First-principles data

Compound; System; Functional; Remark; Result
clean Si(111)-2×2 with adatoms; "reaction BCl3(g) → BCl2* + Cl* (dissociative adsorption; BCl2 goes to the Si rest atom and Cl to the Si adatom) at an adatom and the nearest rest atom (bare Si and bare Si), slab area 1.54 nm² per cell"; r2SCAN+rVV10; this method missed its lab check on barriers; "transition-state energy above the adsorbed reactants 0.22 eV; relative energy of the TS (separated reactants = 0) -1.17 eV; ΔE‡_rev 0.95 eV"
amorphous SiO2 with 4.1 OH per nm²; etch step (*O)3SiF + CHF3(g) → (*O)2SiF2 + *OCHF2 (CHF3 breaking the Si-O back bond), at the Si that starts bonded to F at 1.58, O at 1.60, O at 1.61 and O at 1.63 Å, whose 1.63 Å bond breaks, 1.45 nm² cell; r2SCAN+rVV10; "this method missed its lab check on barriers; one patch of a glass that a learned potential made; one site of one small amorphous model; the reference surface relaxed to a lower form; the saddle may be that of another motion; the surface is metastable, as it has a lower form"; "intrinsic activation barrier (referenced to the adsorbed reactants) 2.38 eV; relative TS energy (separated reactants = 0) 1.98 eV; ΔE‡_rev 3.44 eV; overall barrier height (largest energy of any state relative to any preceding state) 2.38 eV"